Q: What does r2SCAN, from the Fermi surface give for rhombohedral CaCu₄P₂ (space group R-3m, #166)?
A: The mean plasma frequency is 3.10 eV.

Q: What does r2SCAN, from the Fermi surface give for trigonal ScHfTe₃ (space group P3m1, #156)?
A: The mean plasma frequency is 2.92 eV.

Task: estimate the r2SCAN+rVV10, from the Fermi surface result for Y4Te3Se (space group P-3m1).
Answer: mean plasma frequency 2.30 eV

Q: What does r2SCAN, from the Fermi surface give for hexagonal HfB₂?
A: The mean plasma frequency is 4.86 eV.

Task: estimate the r2SCAN+rVV10, from the Fermi surface result for NdBi2 (space group Cmcm).
Answer: mean plasma frequency 5.23 eV

Q: What does r2SCAN, from the Fermi surface give for cubic Sr₂MgSbO₆ (space group Fm-3m, #225)?
A: The mean plasma frequency is 1.94 eV.

Q: What does r2SCAN, from the Fermi surface give for rhombohedral Cu₂In₃Al (space group R3m, #160)?
A: The mean plasma frequency is 7.78 eV.

Task: estimate the r2SCAN, from the Fermi surface result for GaGe (space group Cmcm).
Answer: mean plasma frequency 7.42 eV

Q: What does r2SCAN, from the Fermi surface give for Ti6In2N (space group I4/mmm)?
A: The mean plasma frequency is 2.16 eV.

Task: estimate the r2SCAN, from the Fermi surface result for cubic Ti₄Zn₂N (space group Fd-3m, #227).
Answer: mean plasma frequency 1.56 eV

Q: What does r2SCAN, from the Fermi surface give for rhombohedral Ba₂BiCdO₆ (space group R-3, #148)?
A: The mean plasma frequency is 2.50 eV.

Q: What does r2SCAN+rVV10, from the Fermi surface give for orthorhombic YTe₃ (space group Cmcm, #63)?
A: The mean plasma frequency is 5.97 eV.

Q: What does r2SCAN, from the Fermi surface give for hexagonal ZrRu₂ (space group P6₃/mmc, #194)?
A: The mean plasma frequency is 2.89 eV.

Q: What does r2SCAN, from the Fermi surface give for hexagonal Sc₃HfN₄ (space group P6₃/mmc, #194)?
A: The mean plasma frequency is 2.67 eV.

Task: estimate the r2SCAN, from the Fermi surface result for trigonal Ba₂Ni₂Cu (space group P-3m1, #164).
Answer: mean plasma frequency 3.03 eV

Task: estimate the r2SCAN, from the Fermi surface result for cubic CaScHg₂ (space group Fm-3m, #225).
Answer: mean plasma frequency 5.33 eV

Task: estimate the r2SCAN, from the Fermi surface result for rutile TaO₂ (space group P4₂/mnm, #136).
Answer: mean plasma frequency 5.01 eV

Task: estimate the r2SCAN, from the Fermi surface result for Ni3Sn-type Ti₃In.
Answer: mean plasma frequency 2.18 eV

Q: What does r2SCAN, from the Fermi surface give for Al2GeAs (space group P-4m2)?
A: The mean plasma frequency is 4.24 eV.

Task: estimate the r2SCAN, from the Fermi surface result for orthorhombic Ta₈MoGa₂Sn (space group Cccm, #66).
Answer: mean plasma frequency 2.93 eV

Task: estimate the r2SCAN, from the Fermi surface result for InS (space group Fm-3m).
Answer: mean plasma frequency 6.36 eV

Q: What does r2SCAN, from the Fermi surface give for SrHg4Cd (space group P-6)?
A: The mean plasma frequency is 4.34 eV.

Task: estimate the r2SCAN, from the Fermi surface result for Y5Zn2Bi (space group I4/mcm).
Answer: mean plasma frequency 1.75 eV

Q: What does r2SCAN, from the Fermi surface give for L12 MgAg3 (space group Pm-3m)?
A: The mean plasma frequency is 8.84 eV.